According to r2SCAN+rVV10, the (110) surface of Fe5Co2Pt2Ni (space group P4mm) (5.7 Å thick) (remark: doubtful) has a density of states N(E) averaged over approximately EF ± 0.2 eV of 0.551 states/eV per atom and a spin polarization near the Fermi level of -56.80 %. According to r²SCAN, the (001) surface of Pt2Ni5 (space group C2/m) (11.3 Å thick) has a density of states N(E) averaged over approximately EF ± 0.2 eV of 1.059 states/eV per atom, a spin polarization near the Fermi level of -70.93 % and a largest on-site spin moment of 1.034 μ_B. At the PBEsol level, the (001) surface of RhCo (space group P2/m) (18.9 Å film) shows a density of states N(E) averaged over approximately EF ± 0.2 eV of 1.526 states/eV per atom, a spin polarization near the Fermi level of -16.61 % and a largest on-site spin moment of 1.811 μ_B. According to HISS, a (100)-cut slab of RuCuAl4 (thickness ≈ 12 Å, In substituted for the outermost Al) (remark: doubtful) has a density of states N(E) averaged over approximately EF ± 0.2 eV of 0.344 states/eV per atom. At the AM05 level, the (010) surface of Y3Co2Sn3 (space group C2/m) (10.8 Å thick) shows a density of states N(E) averaged over approximately EF ± 0.2 eV of 0.931 states/eV per atom. According to PBEsol, the (100) surface of Cu2Ru3O8 (space group C2/m) (4.7 Å film) has a density of states N(E) averaged over approximately EF ± 0.2 eV of 0.687 states/eV per atom, a spin polarization near the Fermi level of -26.98 % and a largest on-site spin moment of 0.717 μ_B. According to r²SCAN, the (101) surface of Mg2PdSn2 (space group I41/amd) (9.1 Å thick) has a density of states N(E) averaged over approximately EF ± 0.2 eV of 0.194 states/eV per atom. At the r2SCAN+rVV10 level, the (110) surface of TiTaFeCo (space group F-43m) (8.4 Å thick) (remark: doubtful) shows a density of states N(E) averaged over approximately EF ± 0.2 eV of 0.733 states/eV per atom, a spin polarization near the Fermi level of 14.39 % and a largest on-site spin moment of 1.570 μ_B. According to LDA, the (110) surface of Fe4Pt3Ni (space group P4/mmm) (9.4 Å thick) has a density of states N(E) averaged over approximately EF ± 0.2 eV of 0.867 states/eV per atom, a spin polarization near the Fermi level of -53.07 % and a largest on-site spin moment of 3.142 μ_B. According to PBEsol, the (110) surface of Mg5Hf3 (space group P4/mmm) (6.6 Å film) has a density of states N(E) averaged over approximately EF ± 0.2 eV of 0.968 states/eV per atom. According to r²SCAN, the (11-20) surface of VCoSi (space group P63mc) (5.8 Å film) has a density of states N(E) averaged over approximately EF ± 0.2 eV of 1.271 states/eV per atom. According to r²SCAN, PdCuZnAl (space group F-43m) has a density of states N(E) averaged over approximately EF ± 0.2 eV of 0.263 states/eV per atom and an average electron speed at the Fermi level of 12.10 10⁵ m/s. According to PBEsol, the (001) surface of ScZnIn2 (space group Cmcm) (5.0 Å film) (remark: doubtful) has a density of states N(E) averaged over approximately EF ± 0.2 eV of 0.737 states/eV per atom. At the rMS-RPBEl level, the (100) surface of SrPdRuGe2 (space group I-4m2) (8.4 Å thick) shows a density of states N(E) averaged over approximately EF ± 0.2 eV of 0.443 states/eV per atom. At the r2SCAN+rVV10 level, the (110) surface of ScTiIrNi (space group F-43m) (8.8 Å thick) shows a density of states N(E) averaged over approximately EF ± 0.2 eV of 0.729 states/eV per atom. At the HSE06 level, the (100) surface of Ta3Al2 (space group P4/mbm) (10.4 Å thick) shows a density of states N(E) averaged over approximately EF ± 0.2 eV of 0.489 states/eV per atom. According to HSE06, the (001) surface of ZrVSb (space group I4/mmm) (14.3 Å thick) has a density of states N(E) averaged over approximately EF ± 0.2 eV of 0.543 states/eV per atom. According to vdW-DF2, a two-dimensional crystal of TaMoSe4 (space group Pmma) (1L) has a density of states N(E) averaged over approximately EF ± 0.2 eV of 0.627 states/eV per atom. According to HISS, a (010)-cut slab of Pt5In (thickness ≈ 12 Å, Cu substituted for the outermost Pt) has a density of states N(E) averaged over approximately EF ± 0.2 eV of 0.334 states/eV per atom. According to r²SCAN, the (110) surface of Fe5O8 (space group C2/m) (9.5 Å thick) has a density of states N(E) averaged over approximately EF ± 0.2 eV of 0.222 states/eV per atom, a spin polarization near the Fermi level of -99.97 % and a largest on-site spin moment of 3.986 μ_B. According to PBEsol, the (11-20) surface of Zr4RuAlC2 (space group P-6m2) (6.5 Å thick) (remark: doubtful) has a density of states N(E) averaged over approximately EF ± 0.2 eV of 0.642 states/eV per atom. According to PBEsol, the (010) surface of Au5Ag (space group Cmmm) (12.4 Å thick) has a density of states N(E) averaged over approximately EF ± 0.2 eV of 0.327 states/eV per atom. At the HSE06 level, a (101) film of La3Ta2N6 (about 12 Å thick, with Cr for the outermost Ta) shows a density of states N(E) averaged over approximately EF ± 0.2 eV of 0.109 states/eV per atom, a spin polarization near the Fermi level of 70.48 % and a largest on-site spin moment of 2.038 μ_B. At the r²SCAN level, the (010) surface of Sc4HfN5 (space group Immm) (8.9 Å thick) shows a density of states N(E) averaged over approximately EF ± 0.2 eV of 0.143 states/eV per atom.